Computed values

crystal	case	theory	remark	¹¹⁵In quadrupolar coupling constant C_Q [MHz]
a-InGaZnO$_{4}$ model prepared by cooling at 3 K/ps	In atom (bonded to 7 O; 3.69 Å from the defect) at interstitial H (charge +1; as a hydroxyl; nearest metals Zn at 2.4 Å, Zn at 2.4 Å, In at 2.5 Å, Ga at 2.6 Å and Ga at 2.9 Å)	LAK on r²SCAN geometries	such values missed their lab check, which had only other elements; a learned potential made the glass; includes a lasting rearrangement of the glass	-142